Calculated properties

formula, symmetry, case, theory, remark, result
Zr grain-boundary diffusion in the (11-21)[1-100] symmetric tilt GB of HCP Ru, -, -, PBEsol, the same calculation in r2SCAN missed its lab check, segregation energy from its most stable site in bulk Ru (negative if bound) -0.56 eV
SiO2 on the polar faces of GaN, -, Ga atom (bonded to 3 N at 1.87 to 1.89 Å; 2.3 Å from the defect's centre; 1.1 Å into the GaN from the interface at the Ga face (0001) of GaN) at an O vacancy (charge +2; 0.7 Å into the amorphous SiO2 from the interface at the Ga face (0001) of GaN) in a stack, PBEsol ΔSCF on HSE06 geometries, atoms' shifts narrowly missed their lab check; one small model of the interface, core-level Ga 2p binding-energy shift (relative to the same atom without the defect) 1.26 eV; initial-state part of the Ga 2p shift (relative to the same atom without the defect) 1.51 eV; final-state (screening) part of the Ga 2p shift (relative to the same atom without the defect) -0.25 eV
AuAl2, Fm-3m, Mn on Al's site, r2SCAN, not checked against measurements, solution energy (against bulk Mn and bulk Al) 0.61 eV
"O-covered Ir(111) (0.25 ML, fcc sites, 2×2)", -, "C atom (bonded to O and 3 C) of intact adsorbed tBuOH, surface coverage 0.98 nm⁻²", PBEsol ΔSCF on r2SCAN+rVV10 geometries, "its lab check passed, but had no case like this", "core-level C 1s binding energy (from the Fermi level, calibrated to one measured line) 286.30 eV"
Au, Fm-3m, Hf dissolved, r2SCAN, this method missed its lab check on differences between solutes, "equilibrium activation energy of diffusion by vacancies, from its most stable site 1.80 eV"
amorphous 5:1:6 indium-gallium-zinc oxide, -, metal with a share of the trapped electrons at an O vacancy (charge 0), LAK ΔSCF on r2SCAN geometries, not checked against measurements; a learned potential made the glass; some sites may ionize in a larger cell; some sites include a lasting rearrangement of the glass, "core-level Zn 2p binding-energy shift (relative to its element's mean in the defect-free film, lowest of 9 sites where that is Zn) -0.32 eV; core-level Zn 2p binding-energy shift (relative to its element's mean in the defect-free film, highest of 9 sites where that is Zn) 0.56 eV; scatter (1σ) of the core-level Zn 2p binding-energy shift (over 9 sites where that is Zn) 0.30 eV"
Si–Si scission by aqueous HF/H3O⁺ in SiHF2-SiH3 (Si cluster model), -, "1 M pre-complexed etchant, +3 explicit H2O, associative route", DLPNO-CCSD(T)/CBS//B3LYP-D4 plus ωB97M-V/SMD solvation, this method missed its lab check, "Gibbs energy barrier at 25 °C (largest rise from the reactants or any minimum reached first) 119.5 kJ/mol; log10 of the Eyring rate per bond in s⁻¹ (25 °C, 1 mol/L of preassociated etchant) -8.1"
"the aqueous cleavage of the Si-Si bond of SiF2-Si on an edge of a ten-atom cage cut from silicon and capped with H, as on a (100) face (a cluster model of silicon) by NH2O⁻", -, "3 further explicit waters, etchant at 1 mol/L, associative path", ωB97M-V/SMD//B3LYP-D4, this method missed its lab check, gas-phase electronic part of the Gibbs energy barrier at 25 °C 31.6 kJ/mol; continuum solvation part of the Gibbs energy barrier at 25 °C -2.4 kJ/mol; zero-point part of the Gibbs energy barrier at 25 °C -0.5 kJ/mol; thermal enthalpy part of the Gibbs energy barrier at 25 °C -2.0 kJ/mol; entropic (-TΔS) part of the Gibbs energy barrier at 25 °C 4.9 kJ/mol
Ti, P63/mmc, interstitial Pd (Pd_i) diffusion, optB86b-vdW on r2SCAN geometries, the same calculation in r2SCAN missed its lab check; a lower path may be missing, energy of the highest saddle above the substitutional guest 2.47 eV
zincblende InP, F-43m, "substitutional Si on the P site (Si_P), charge 0, spin 1/2, about Cs symmetry, nucleus: In with 4 P at 2.56 to 2.57 Å, 6.47 Å from the atom with the most spin, mean of 2 alike", r2SCAN on HSE06 geometries, sensitive to the k-mesh, net spin on the atom (in its Voronoi cell) 0.007 electrons
monoclinic HfO2, P21/c, "substitutional Sc on the Hf site paired with substitutional Y on the Hf site (Sc_Hf–Y_Hf), charge -1, spin 1/2, about C1 symmetry, nucleus: O with 2 Hf at 2.02 to 2.04 Å and 1 Y at 2.29 Å, 2.7 Å from the atom with the most spin", DD-PBE0 on HSE06 geometries, this charge is never the stable one, isotropic ¹⁷O hyperfine coupling a -8.83 MHz; axial ¹⁷O hyperfine coupling b (A∥ = a + 2b) -10.7 MHz; quadrupole coupling eQVzz/h of ¹⁷O 1.82 MHz; net spin on the atom (in its Voronoi cell) 0.063 electrons
F⁻-induced scission of the Ti–O bond of TiF3-OSi(OH)3 (a model cluster for Ti silicate) in water, -, "3 additional explicit H₂O, etchant at 1 mol L⁻¹, path starting with binding of the new group at the metal center", PBE0-D3(BJ)/SMD//B3LYP-D4, "this method missed its lab check; the vibrations don't confirm a saddle; includes the metal's uptake of water; the metal may hold too few waters; forms with a further bridge, which can be much lower, were left out", "Gibbs energy of the second transition state relative to the separated reactants (Ti-O breaks, 25 °C) -35.5 kJ/mol"
interstitially incorporated Re in amorphous Ta50Si20N30, -, "largest interstitial voids as initial sites, relaxed, arithmetic mean over sites", PBEsol on r2SCAN geometries, the same calculation in r2SCAN missed its lab check; a learned potential made the glass; single hops understate the barrier to diffusion, barrier of the easiest single hop 1.17 eV
amorphous Ga-Zn mixed oxide with a molar Ga-to-Zn ratio of 2:1, -, "O atom (bonded to 2 Ga and 1 Zn; 3.70 Å from the defect) at interstitial H (charge -1; as a hydroxyl; nearest metals Ga at 2.2 Å, Ga at 2.2 Å, Zn at 2.4 Å, Ga at 2.9 Å and Ga at 3.1 Å)", HSE06 on r2SCAN geometries, such values missed their lab check; a learned potential made the glass; metals trap two of the electrons, quadrupole coupling C_Q of ¹⁷O 5.36 MHz
near-interface Cu_In plus H in an a-HfO2/a-In2O3 stack, -, "depth in a-In2O3 = 3.2 Å, relative to interface 1", r2SCAN, one site in one model; a metastable level in HSE06; the glass itself may hold the carrier; its depth differs with its charge; not checked against measurements, transition level above valence band of amorphous In2O3 (+1/0) 0.97 eV
a-HfSiO4, -, "reaction Hf-O + CH3OH → Hf-OCH3 + H-O of one molecule with one Hf-O bond, one 2 Å bond chosen for a low-energy saddle point, first coordination shell 6 O around the attacked Hf and 1 Si + 1 Hf around the leaving O, whose bond angle is 164°", PBE0-D3(BJ) on r2SCAN+rVV10 geometries, "barely checked against measurements; a learned potential made the glass; other bonds change too; probably about 0.2 eV too low, to judge by coupled cluster on molecules; the search is unsure in glasses with a metal; includes the molecule's move from another atom, where it may react more easily", activation barrier (from the molecule's lowest state beside the bond) 0.41 eV